Simulation summary

La17Al4Si9N33 (space group F-43m) was studied in r2SCAN meta-GGA, where its mean Bader basin volume (La) equals 19.4 Å³, its mean Bader basin volume (Al) equals 3.8 Å³, its mean Bader basin volume (Si) equals 3.3 Å³ and its mean Bader basin volume (N) equals 16.3 Å³.
Within r2SCAN meta-GGA, Mn4Se2S3 (space group C2/m) is found to have a log moment slope with log volume of 0.23 and a hydrostatic bulk modulus of 59.4 GPa.
Within r2SCAN+U, potassium uranium niobium oxide (K₄U₃NbO₁₂) (space group Im-3m) is found to have a nearest neighbours (Nb–O) of 2.02 Å, a nearest neighbours (U–O) of 2.12 Å and a nearest neighbours (K–O) of 2.99 Å.
Within r2SCAN meta-GGA, CrMnCo2 (space group P4/mmm) is found to have a quadrupole coupling size (Mn) of 24.1 MHz, a highest NQR line (Mn) of 7.24 MHz, a field gradient Vzz (Co) of -3.83 ×10²¹ V/m², a field gradient's asymmetry (Co) of 0.60, a quadrupole coupling size (Co) of 38.9 MHz and a highest NQR line (Co) of 8.03 MHz.
Tl₆I₅Br (space group C2/m) was studied in HSE06 hybrid DFT, where its calculated band gap equals 2.59 eV.
Within r2SCAN meta-GGA, SrMg₂RhZn intermetallic (space group P4/mmm) is found to have an energy of formation of -0.27 eV per atom.
C6H4N2O4 (space group P21/c) was studied in r2SCAN+rVV10, where its mean Bader charge (C) equals 0.10 e, its mean Bader charge (H) equals 0.15 e, its mean Bader charge (O) equals -0.48 e and its mean Bader charge (N) equals 0.39 e.
MnPd₄In₃ intermetallic (space group P4/mmm) was studied in r2SCAN meta-GGA, where its colour CIELAB (L*) equals 72, its colour CIELAB (a*) equals 5, its colour CIELAB (b*) equals -3 and its colour CIELAB (C*) equals 6.
scandium palladium germanide (ScPd₅Ge) (space group P4/mmm) was studied in r2SCAN meta-GGA, where its mean Bader basin volume (Sc) equals 9.9 Å³, its mean Bader basin volume (Pd) equals 17.8 Å³ and its mean Bader basin volume (Ge) equals 12.7 Å³.
Within r2SCAN meta-GGA, Zn₃GaAl intermetallic (space group C2/m) is found to have a mean Bader basin volume (Zn) of 16.6 Å³, a mean Bader basin volume (Ga) of 18.2 Å³ and a mean Bader basin volume (Al) of 14.4 Å³.
Within r2SCAN meta-GGA, Ba₂Au₃ intermetallic (space group R-3m) is found to have a nearest neighbours (Au–Au) of 2.78 Å and a nearest neighbours (Ba–Au) of 3.38 Å.
Within r2SCAN meta-GGA, Mg₁₄ZrBi intermetallic (space group P-6m2) is found to have a states at the Fermi level per eV per atom of its element (Zr 4d) of 1.52, a states at the Fermi level per eV per atom of its element (Bi 6s) of 0.017 and a states at the Fermi level per eV per atom of its element (Bi 6p) of 0.40.
BaZnBi3 (space group Pmn21) was studied in r2SCAN+rVV10, where its electrons per atom (filled shells, Ba 5p) equals 6.0, its band centre from the Fermi level (filled shells, Ba 5p) equals -14.27 eV, its electrons per atom (filled shells, Zn 3d) equals 10, its band centre from the Fermi level (filled shells, Zn 3d) equals -7.68 eV, its electrons per atom (filled shells, Bi 6s) equals 1.9 and its band centre from the Fermi level (filled shells, Bi 6s) equals -11.01 eV.
Within r2SCAN+rVV10, C7H9NO2 (space group P-1) is found to have a gap slope with pressure of -154 meV/GPa, a calculated gap slope with log volume of 2.30 eV, a calculated least direct gap slope with log volume of 1.97 eV and a hydrostatic bulk modulus of 14.9 GPa.
thallium uranium sulfide (Tl₂US₄) (space group Pbam) was studied in r2SCAN meta-GGA, where its r2SCAN gap without the coupling equals 0.70 eV.
ScZr5P6 (space group C2/m) was studied in r2SCAN meta-GGA, where its elastic constant (C46) equals 40.5 GPa.